| Crystal | Space group | Case | Theory | Remark | Result |
|---|---|---|---|---|---|
| amorphous form of In2O3 | - | O atom (bonded to 4 In; 3.57 Å from the defect) at an O vacancy (charge +2; the missing O was bonded to 4 In; nearest metals In at 1.9 Å, In at 2.3 Å, In at 2.6 Å, In at 2.8 Å and In at 3.0 Å) | r2SCAN | not checked against measurements; a learned potential made the glass; without the cell's charged background, about 0.2 eV higher per unit of positive charge; with the core hole its sign may differ | initial-state ΔBE(O 1s) vs. the O mean in the defect-free film 0.02 eV; defect-induced initial-state shift in the O 1s binding energy of the same atom 0.08 eV |
| O₂Si≡Si• centre near the SiO2/Si(110) interface | - | 1.4 Å into the amorphous SiO2 from interface 1, total charge 0, reaction: Si-H + H2O → Si-OH + H2 | r2SCAN + harmonic transition-state theory | one path at one site in one model; only H's modes are counted; no tunnelling; not checked against measurements | ratio of forward rate constants for H and D, kf(H)/kf(D), at 125 °C 4.5; ratio of forward rate constants for H and D, kf(H)/kf(D), at 400 °C 2.6 |
| diamond cubic Si | Fd-3m | C on Si's site next to interstitial H, charge 0, C3v symmetry, local vibrational mode: the 4th highest of 4 | r2SCAN | - | harmonic frequency 550 1/cm; harmonic frequency with the defect's H replaced by D 541 1/cm; harmonic vibrational wavenumber after ¹²C → ¹³C isotopic substitution of the defect's C 541 1/cm |
| amorphous In-Ga-O with In:Ga = 3:1 | - | O atom (neighbours Ga at 1.80 Å (which has 3 O), In at 2.20 Å (6 O), In at 2.22 Å (6 O); 2.91 Å from the defect) at an O vacancy (charge +1; the missing O was bonded to 1 In and 2 Ga; nearest metals Ga at 1.7 Å, In at 2.1 Å, Ga at 2.4 Å, Ga at 2.7 Å and Ga at 3.5 Å) | LAK on r2SCAN geometries | a learned potential made the glass; this form is never the stable one in HSE06 | s-channel spin population in the atom's projector augmented-wave sphere 0.006 electrons; np↑ − np↓ within the atomic PAW sphere 0.111 electrons |
| the gas-phase dissociative electron attachment e⁻ + In(CF3)3 → In(CF3)2⁻ + CF3 | - | - | B2GP-PLYP-D3(BJ)//ωB97X-D3(BJ) | not checked against measurements | minimum energy thermochemically required for the reaction at 0 K -0.59 eV |
| breaking of the silicon–oxygen bond of SiF3-OGe(OH)3, a cluster mimicking the oxide formed from SiGe, by the F⁻ ion in water | - | explicit solvation by 3 further H2O, 1 mol dm⁻³ etchant, by an associative mechanism | LC-ωPBE-D3(BJ)/SMD//B3LYP-D4 | this method missed its lab check | ΔG‡ at 25 °C (maximum rise in G from the reactants or any prior minimum) 35.6 kJ/mol; common logarithm of the transition-state theory (TST) rate per bond per second in 1 molar etchant at 25 °C 6.6 |
| β-Si3N4(0001) slab carrying 6.0 OH and 6.0 NH surface groups per nm² | - | inhibitor layer of trimethoxy(propyl)silane (bound by Si(nPr)(OMe)3 + H* → SiC5H13O2* + CH4O), grafting density 0.7 molecules/nm², 1.50 nm² simulation cell | r2SCAN+rVV10 | the slab has a lower form; this layer may not form | A_vdW/A_surface, with A_vdW the area covered by the molecules' van der Waals spheres 0.33; maximum pinhole diameter 8.5 Å; mean h_top of the molecules, measured from the surface 3.6 Å |
| IGZO | No. 10 | V_In–Hf_In complex, cations ordered, energetically most favourable configuration at each charge | HSE06 | the supercell may bias an open shell's anisotropy; not checked against measurements | P_min (q = -1, EF at VBM), lowest principal value of the elastic dipole tensor Pij (P > 0 for expansion) -2.0 eV; elastic dipole P_mid (intermediate eigenvalue, positive for outward expansion of the crystal), charge -1, EF = VBM 0.7 eV; largest eigenvalue of the defect force-dipole tensor at charge -1, with the Fermi level at the valence band edge (positive when the defect expands the lattice) 3.0 eV |
| amorphous SiO2 slab with 4.1 Si-bound CH3 groups per nm² of surface | - | etch step (*O)2Si(CH3)2 + HCl(g) → (*O)SiCl(CH3)2 + *OH (HCl breaking the Si-O back bond), reacting Si: initial d(Si-O) = 1.64, 1.65 Å, d(Si-C) = 1.84, 1.85 Å, 1.65 Å bond broken, 1.45 nm² supercell | r2SCAN+rVV10 | not checked against measurements; one patch of a glass that a learned potential made; one site of one small amorphous model | E_ads of the reactant (negative if bound) -0.32 eV; ΔE_rxn (separated reactants → product, best site found) -0.76 eV |
| nickel monosilicide | No. 62 | bound B–vacancy pair, with the vacancy on the Si site,, B adjacent to 6 Ni and 2 Si, including the cost of creating the vacancy, alpha-rhombohedral boron as B source, elemental reservoir for the removed Si | PBEsol on rescaled r2SCAN geometries | not checked against measurements | solution energy E_sol excluding zero-point energy 1.54 eV |
| superlattice of alternating rutile TiO2 and SiO2 layers in the (001) orientation | - | 1 and 1 cation planes in turn, stress-free, space group Cmmm, the ideal rutile cell's axes a ≤ b | PBEsol | not checked against measurements | cell length a 4.431 Å; lattice constant b 4.431 Å; lattice constant c 2.783 Å; formula-unit volume 27.32 Å3; maximum deviation of the cell angles from 90° 0.5 deg |
| AlN(0001), with NH2 on three in four of the top Al atoms and NH3 on the rest | - | reaction Hacac → C5H7O2* + H* (Hacac = acetylacetone (enol)), 1.00 nm² cell | r2SCAN+rVV10 | not checked against measurements; the polar slab has an unscreened field | adsorbed-product state energy with respect to the isolated reactants -0.59 eV |
| amorphous Ga2O3 | - | one He atom, at one cell's lowest site, centred 2.3 Å from the nearest atom of the undisturbed glass, closest contact He to O 2.38 Å | r2SCAN+rVV10 | not checked against measurements; a learned potential made the glass | gas insertion energy E_ins (w.r.t. the free gas, negative for binding) 0.20 eV; ZPE correction to E_sol 0.05 eV |
| single Cu atom adsorbed on monolayer 1T-PtSe2 | - | before reaction with the surface | r2SCAN+rVV10 | this method missed its lab check | −E_ads, relative to the free atom (positive for stable adsorption) 2.13 eV |
| the reaction SiH3OH* → SiH2OH* + H* on Si-terminated Mo5Si3(110) | - | - | optB88-vdW//rev-vdW-DF2 | not checked against measurements | energy of reaction with all species adsorbed separately -0.72 eV |
| dissociative electron ionisation of isolated Rh(C2H4)2 (products: Rh(C2H4), C2H4⁺, 2 e⁻) | - | - | ωB97M-V//ωB97X-D3(BJ) | not checked against measurements | minimum energy thermochemically required for the reaction at 0 K 11.61 eV |
| amorphous TiO2 with 4.1 OH/nm² | - | HfCl4 adsorbed, 1.46 nm² surface unit cell | r2SCAN+rVV10 | one patch of a glass that a learned potential made | d_min(Hf_molecule–O_surface) 2.14 Å; d_min(Cl_molecule–Ti_surface) 2.54 Å; largest relative Hf–Cl bond length change (elongation) in the adsorbed molecule 15 %; Bader charge of the adsorbate -0.06 e |
| amorphous multicomponent oxide with In, Ga and Zn cations in a mole ratio of 1:1:2 | - | O atom (bonded to 4 Zn; 2.56 Å from the defect) at an O vacancy holding one H (charge +1; as H on metal; the missing O was bonded to 1 In, 1 Ga and 2 Zn; nearest metals Zn at 1.6 Å, In at 2.0 Å, Ga at 2.5 Å, Zn at 3.1 Å and Zn at 3.3 Å) | LAK on r2SCAN geometries | such values missed their lab check; a learned potential made the glass; includes a lasting rearrangement of the glass | C_Q(¹⁷O) -1.82 MHz |
| clean (-111)-oriented slab of monoclinic HfO2 | - | ligand transfer O* + BF3 → O-BF2* + F*, which hands F to a top Hf atom (originally bonded to 6 O), surface unit cell of 1.31 nm² | RPBE//r2SCAN+rVV10 | not checked against measurements; the ligand ends on another atom | ΔE_rxn (separated reactants → product, most favourable site found) -0.81 eV |
| amorphous Al2O3 on amorphous In3GaZn2O8 | - | Ga atom (bonded to 4 O at 1.79 to 1.89 Å; 2.5 Å from the defect's centre; 0.7 Å into the amorphous In3GaZn2O8 from the interface) at an O vacancy with added H (charge +3; 2.2 Å into the amorphous In3GaZn2O8 from the interface) in a stack | r2SCAN ΔSCF on HSE06 geometries | atoms' shifts narrowly missed their lab check; one small model of the interface; includes a wider rearrangement of the stack; atoms move off their sites; the passivant doesn't stay bonded at the defect | Ga 2p BE shift (reference: mean peak position inside the amorphous In3GaZn2O8, defect absent) 0.25 eV |
| amorphous multicomponent oxide with In, Ga and Zn cations in a mole ratio of 1:3:6 | - | O atom (bonded to 1 In and 3 Zn; 3.92 Å from the defect) at an O vacancy holding two H (charge +2; as one H on metal and a hydroxyl; the missing O was bonded to 1 Ga and 3 Zn; nearest metals Ga at 1.8 Å, Zn at 2.1 Å, Zn at 2.3 Å, Zn at 2.8 Å and Zn at 3.3 Å) | LAK on r2SCAN geometries | such values missed their lab check; a learned potential made the glass; the structure isn't a minimum in HSE06 | C_Q(¹⁷O) 2.49 MHz |
| slab of Ge(111) whose top-layer atoms are each capped with one Cl | - | etch step (*Ge)3GeCl + H2O(g) + H2O(g) → (*Ge)3Ge(OH) + HCl(g) + H2O(g) (H2O replacing Cl, with a second H2O as the proton's relay), 1.25 nm² supercell | transition-state theory on HSE06-D3(BJ)//r2SCAN+rVV10 with a ωB97M-V cluster correction | r2SCAN+rVV10 missed its lab check on barriers; a lower path may exist; the products lie above the transition state | log₁₀ of the surface reaction rate constant k (s⁻¹) from the adsorbed state at 25 °C -4.9; log₁₀ of the surface reaction rate constant k (s⁻¹) from the adsorbed state at 250 °C 0.9; log₁₀ of the surface reaction rate constant k (s⁻¹) from the adsorbed state at 600 °C 4.0 |
| gas-phase DEA reaction CrOCl2 + e⁻ → CrCl2 + O⁻ | - | - | ωB97M-V//ωB97X-D3(BJ) | not checked against measurements; unsure, as CCSD(T) disagrees | minimum energy thermochemically required for the reaction at 0 K 2.91 eV |
| lanthanum–scandium co-doped tetragonal Hf0.5Zr0.5O2 (P42/nmc), on 6.25% and 6.25% of cation sites respectively, with 3.12% of O sites vacant as compensation | - | fully relaxed, single Hf14Zr14La2Sc2O62 SQS | r2SCAN+rVV10 | the tetragonal cell is distorted, and is tetragonal only on average | ρ 7.895 g/cm3; effective infrared-active mode frequency 244 1/cm |